the study of adsorption in the RPA (on RPBE's orbitals and r²SCAN+rVV10's structures) run on Mg1 N2 Ti1 (space group R-3m), (10-14)-oriented surface, sites: 1 finished: H2O adsorption energy (RPA) = -0.60 eV